First-principles data

When monoclinic BaAu4Ge2 in C2/m is calculated with DFT-r2SCAN, the permittivity at 633 nm (ε1) is 0.88 and the permittivity at 633 nm (ε2) is 21. We ran DFT-r2SCAN on MgHfRhCu in F-43m and found that its permittivity at 633 nm (ε1) is -0.01 and its permittivity at 633 nm (ε2) is 7.2. We ran DFT-r2SCAN on tetragonal CaIn5Al in P4/mmm and found that its permittivity at 633 nm (ε1) is -21 and its permittivity at 633 nm (ε2) is 15. We ran DFT-r2SCAN on tetragonal Pt12AlSn3 in P4/mmm and found that its permittivity at 633 nm (ε1) is 13 and its permittivity at 633 nm (ε2) is 42. When cubic Ta4Ni2C in Fd-3m is calculated with DFT-r2SCAN, the permittivity at 633 nm (ε1) is 7.4 and the permittivity at 633 nm (ε2) is 24. When cubic NiZn7 in Fm-3m is calculated with DFT-r2SCAN, the permittivity at 633 nm (ε1) is -17 and the permittivity at 633 nm (ε2) is 22. When rhombohedral SrPd2Sb in R-3m is calculated with DFT-r2SCAN, the permittivity at 633 nm (ε1) is -2.4 and the permittivity at 633 nm (ε2) is 11. When SrYGe3 in Cmcm is calculated with DFT-r2SCAN, the permittivity at 633 nm (ε1) is 0.69 and the permittivity at 633 nm (ε2) is 15.